According to rSCAN, ScSbS (space group P4/nmm, no. 129) has a cell volume per atom of 22.7 A^3/atom.
According to r2SCAN, SrHfO₃ (space group R-3, no. 148) (at the lattice parameters of CaHfO₃) has a calculated VBM–CBM gap of 5.35 eV. As measured, unstrained SrHfO3 (cubic perovskite, Pm-3m) has a band gap of 6.1 eV.
At the PBEsol level, ordered K₃Au₂Br₀.₅Cl₀.₅ (space group I4/mmm, no. 139) shows a cell volume per atom of 28.9 A^3/atom.
At the PBEsol level, TaTiSi (space group I4/mmm) (on the lattice of ZrTiSi) shows an electronic density of states near the Fermi level (within about 0.2 eV) of 0.675 states/eV per atom, an ω_p (basal plane) of 4.244 eV, an orientation-averaged ρλ product of 13.75 10⁻¹⁶ Ω m², a ρλ perpendicular to the c-axis of 11.06 10⁻¹⁶ Ω m² and a c-axis resistivity scaling figure of merit (ρ_0λ) of 26.80 10⁻¹⁶ Ω m².
At the r2SCAN level, Rh2In2Sn (space group P-3m1) (-1.5% biaxial strain in the (0001) plane) shows a perpendicular strain ε_⊥ along the (0001) normal of 1.331 %.
At the HSE06 level, ordered CdSnSe₀.₅Te₁.₅ (space group R3m, no. 160) shows a calculated VBM–CBM gap of 0.00 eV.
According to BEEF-vdW, GeHf3C3Sn (space group Amm2) has an electronic density of states near the Fermi level (within about 0.2 eV) of 0.349 states/eV per atom.
According to HSE06, Zr₂RuCo₃ (space group R-3m, no. 166) has a calculated VBM–CBM gap of 0.00 eV.
At the PET-OMat-S+D3(BJ) (machine-learned potential) level, BeZn₃S₂Te₂ (space group Amm2, no. 38) shows an isotropic shear modulus μ (Hill approximation) of 30.83 GPa, a modulus of elasticity (Hill average) of 79.21 GPa, a highest Γ-point phonon frequency of the simulation cell of 468.5 cm⁻¹, a Poisson's ratio ν_H in the Hill approximation of 0.285, a polycrystalline P-wave velocity of 4.552 km s⁻¹ and an isotropic aggregate V_S of 2.498 km s⁻¹.
According to PET-OMat-S (machine-learned potential), RuAl₃ (space group P-3m1, no. 164) has an E_form of -0.22 eV per atom.
According to PBEsol, SrNiZnGe₂ (space group I4mm, no. 107) has an electronic density of states near the Fermi level (within about 0.2 eV) of 0.459 states/eV per atom, an isotropic shear modulus μ (Hill approximation) of 32.82 GPa, a modulus of elasticity (Hill average) of 86.14 GPa, a C11 of 111.9 GPa, a C12 of 53.37 GPa and a C13 of 59.57 GPa.
At the GW (G₀W₀@r2SCAN) level, BaCdS2 (space group R-3m) shows a calculated VBM–CBM gap of 3.94 eV.